Q: What does MACE-MPA-0 (machine-learned potential) give for the (110) face of Sc5IrIn4 intermetallic (No. 123) (film thickness 8.9 Å)?
A: The surface energy is 1.03 J/m².

Task: estimate the WC result for the (100) surface of TiFePt2 (I4/mmm) (7.7 Å film) (remark: doubtful: it includes the strain energy of another functional's geometry).
Answer: surface energy 2.83 J/m²

Task: estimate the r²SCAN result for the (001) face of potassium tetraiodoaurate(III) (No. 14) (film thickness 6.8 Å).
Answer: surface energy 0.10 J/m²

Task: estimate the GGA-PBEsol result for the (11-20) face of TaFeB4 (tantalum iron boride) (No. 191) (film thickness 9.3 Å).
Answer: surface energy 2.97 J/m²

Task: estimate the r²SCAN result for the (110) face of BaRuCoO5 (barium ruthenium cobalt oxide) (No. 15) (film thickness 10.4 Å) (remark: doubtful).
Answer: surface energy 0.63 J/m²

Task: estimate the GGA-PBEsol result for the (110) face of TiPdZnAl intermetallic (No. 216) (film thickness 4.4 Å).
Answer: surface energy 1.62 J/m²

Task: estimate the SevenNet-0 (machine-learned potential) result for the (10-10) surface of Hf2RuAl3 (P63/mmc) (9.0 Å film).
Answer: surface energy 1.43 J/m²

Task: estimate the r²SCAN result for the (010) face of Mn2TiS4 (manganese titanium sulfide) (No. 12) (film thickness 8.2 Å) (remark: doubtful).
Answer: surface energy 0.49 J/m²

Q: What does r2SCAN+SOC give for the (110) face of Ta5VMo4 intermetallic (No. 123) (film thickness 9.0 Å) (remark: doubtful: it includes the strain energy of another functional's geometry)?
A: The surface energy is 2.79 J/m².

Task: estimate the r²SCAN result for the (010) face of NbFeGe (niobium iron germanide) (No. 62) (film thickness 5.7 Å) (remark: doubtful: a missing or small moment may come from starting with too little spin, or none).
Answer: surface energy 2.48 J/m²

Q: What does HSE give for the (001) surface of CaGeO3 perovskite (Pnma) (7.9 Å film) (remark: doubtful: it includes the strain energy of another functional's geometry)?
A: The surface energy is 1.18 J/m².

Task: estimate the vdW-DF3-opt1 result for the (100) face of Pb4CdS5 (lead cadmium sulfide) (No. 71) (film thickness 8.2 Å) (remark: doubtful: it includes the strain energy of another functional's geometry).
Answer: surface energy 0.52 J/m²

Task: estimate the r²SCAN result for the (010) face of Au3Ag2CuIn2 intermetallic (No. 8) (film thickness 4.5 Å).
Answer: surface energy 0.78 J/m²

Q: What does GGA-PBEsol give for the (110) face of Sc5RuAl4 intermetallic (No. 123) (film thickness 9.3 Å)?
A: The surface energy is 1.61 J/m².

Task: estimate the BLYP result for the (010) face of ordered Mg0.5Cd0.5Te (No. 12) (film thickness 10.5 Å) (remark: doubtful: it includes the strain energy of another functional's geometry).
Answer: surface energy 0.19 J/m²

Task: estimate the r²SCAN result for the (010) surface of HfAu5 (C2/m) (7.9 Å film).
Answer: surface energy 1.44 J/m²

Task: estimate the r²SCAN result for the (001) face of HfTi4N4 (hafnium titanium nitride) (No. 87) (film thickness 6.3 Å).
Answer: surface energy 1.58 J/m²

Task: estimate the r2SCAN+rVV10 result for the (10-10) face of HfNiAuAl intermetallic (No. 164) (film thickness 3.7 Å).
Answer: surface energy 2.48 J/m²

Task: estimate the r²SCAN result for the (11-20) face of TaNbCN (No. 156) (film thickness 7.4 Å).
Answer: surface energy 2.88 J/m²

Task: estimate the LDA result for the (001) surface of Ta2WMn (Pmma) (8.8 Å film) (remark: doubtful: it includes the strain energy of another functional's geometry).
Answer: surface energy 3.32 J/m²

Q: What does rev-vdW-DF2 give for the (010) surface of WAs2 (Cmc21) (17.6 Å film) (remark: doubtful: it includes the strain energy of another functional's geometry)?
A: The surface energy is 1.27 J/m².

Q: What does WC give for the (010) face of SrZnSn2 intermetallic (No. 11) (film thickness 6.8 Å) (remark: doubtful: the reference from which the result counts may be unsound)?
A: The surface energy is 0.73 J/m².

Task: estimate the LDA result for the (010) face of Ga2NP (No. 8) (film thickness 3.5 Å) (remark: doubtful: it includes the strain energy of another functional's geometry).
Answer: surface energy 0.78 J/m²

Q: What does HSE give for the (001) face of MoCoGe (molybdenum cobalt germanide) (No. 62) (film thickness 13.9 Å) (remark: doubtful: it includes the strain energy of another functional's geometry)?
A: The surface energy is 2.45 J/m².